First-principles data

interstitial hydrogen in amorphous InGaZnO₄ quenched at 270 K/ps, 168-atom sample no. 7 by HSE06 + transition-state theory with r2SCAN prefactors (remark: a learned potential made the glass; the activation energy is too high, to judge by measurements) => log10 of the defect diffusivity in cm²/s, charge +1, 100 °C -18.1, log10 of the defect diffusivity in cm²/s, charge +1, 200 °C -14.4, log10 of the defect diffusivity in cm²/s, charge +1, 300 °C -12.0, log10 of the defect diffusivity in cm²/s, charge +1, 400 °C -10.4
wurtzite ZnO with Mg on 41.7% of the cation sites, stress-free, one quasi-random Zn28Mg20O48 cell, uniform polarization reversal through the layered hexagonal structure by r2SCAN+rVV10 => volume per cation site at the transition state 22.63 Å^3, c/a ratio at the transition state 1.353, computed band gap Eg (at the transition state) 2.33 eV
Ni_3 on the (101) face of α-cristobalite SiO₂, single silanol number 4.9 OH/nm², lowest form found, unreacted with the surface by r2SCAN+rVV10 (remark: this method missed its lab check; may include a change of the surface itself; rests on an intact structure that is metastable against reacting with the surface; the flat form isn't level) => energy to remove one atom from the cluster as an isolated adatom 1.58 eV
β-Si3N4(0001) with 6.0 NH2 and 6.0 NH per nm², reaction N-SiH3* + NH2 → N-SiH2* + NH3 (hydrogen abstraction by a radical; following N-H* + SiH3(NiPr2) → N-SiH3* + HNiPr2; the grafted Si is bonded to one NH of the surface), 1.50 nm² cell by r2SCAN+rVV10 => TS bond length of the new N-H bond 1.78 Å, saddle-point distance R(Si···H) of the bond broken in the reaction 1.54 Å